{"compound": "Bi2CuFeO6", "space_group": "#146", "method": "DFT (HSE06)", "energy gap Eg of the HSE06 starting point for one-shot GW [eV]": 1.25}
{"compound": "SrVO3", "space_group": "P4/mbm", "method": "DFT (HSE06)", "energy gap Eg of the HSE06 starting point for one-shot GW [eV]": 1.52}
{"compound": "Cu3InO6", "space_group": "#65", "method": "DFT (HSE06)", "energy gap Eg of the HSE06 starting point for one-shot GW [eV]": 1.84}
{"compound": "CaV2O5", "space_group": "#59", "method": "DFT (HSE06)", "energy gap Eg of the HSE06 starting point for one-shot GW [eV]": 3.34}
{"compound": "Mn2V3O8", "space_group": "#12", "method": "DFT (HSE06)", "energy gap Eg of the HSE06 starting point for one-shot GW [eV]": 2.20}
{"compound": "CuCrO2", "space_group": "#166", "method": "DFT (HSE06)", "energy gap Eg of the HSE06 starting point for one-shot GW [eV]": 3.27}
{"compound": "post-perovskite Fe2O3", "method": "DFT (HSE06)", "energy gap Eg of the HSE06 starting point for one-shot GW [eV]": 2.33}
{"compound": "V2WO6", "space_group": "P42/mnm", "method": "DFT (HSE06)", "energy gap Eg of the HSE06 starting point for one-shot GW [eV]": 2.22}
{"compound": "ScTiO3", "space_group": "#148", "method": "DFT (HSE06)", "energy gap Eg of the HSE06 starting point for one-shot GW [eV]": 2.35}
{"compound": "VP2O7", "space_group": "#4", "method": "DFT (HSE06)", "energy gap Eg of the HSE06 starting point for one-shot GW [eV]": 2.80}
{"compound": "Zn2Fe3CrO8", "space_group": "R-3m", "method": "DFT (HSE06)", "energy gap Eg of the HSE06 starting point for one-shot GW [eV]": 2.85}
{"compound": "FeTiO3", "space_group": "#2", "method": "DFT (HSE06)", "energy gap Eg of the HSE06 starting point for one-shot GW [eV]": 2.54}
{"compound": "FeO", "space_group": "#15", "system": "start: HSE06", "method": "DFT (HSE06)", "energy gap Eg of the HSE06 starting point for one-shot GW [eV]": 2.28}
{"compound": "crednerite CuMnO2", "method": "DFT (HSE06)", "energy gap Eg of the HSE06 starting point for one-shot GW [eV]": 2.05}
{"compound": "orthorhombic CaVO3", "space_group": "Pnma", "method": "DFT (HSE06)", "energy gap Eg of the HSE06 starting point for one-shot GW [eV]": 1.79}
{"compound": "CaV3O8", "space_group": "#12", "method": "DFT (HSE06)", "energy gap Eg of the HSE06 starting point for one-shot GW [eV]": 2.44}